* In2HfSiO7 in Cm: r2SCAN (remark: doubtful) directional harmonic mean hole mass ⟨1/mh*⟩⁻¹ 2.757 m0
* ordered Sn0.5Ge0.5Se2 in P-42c: PBEsol directional harmonic mean hole mass ⟨1/mh*⟩⁻¹ 0.210 m0, Hill shear modulus 8.89 GPa, E_VRH 23.45 GPa, elastic tensor component C11 34.68 GPa, elastic tensor component C12 6.65 GPa
* Al2As2In2PSb in Cmm2: PBEsol directional harmonic mean hole mass ⟨1/mh*⟩⁻¹ 0.110 m0, Hill shear modulus 30.67 GPa, E_VRH 78.93 GPa, maximum zone-centre vibrational frequency of the computational cell 373.5 cm-1, ΔH_mix relative to In2Al2PAs3 (Cmm2) and In2Al2PSb3 (Cmm2) 16.58 meV atom⁻¹, ν_VRH 0.287
* rubidium lithium rhodium bromide Rb2LiRhBr6 in P-3m1: r2SCAN (remark: doubtful) directional harmonic mean hole mass ⟨1/mh*⟩⁻¹ 2.580 m0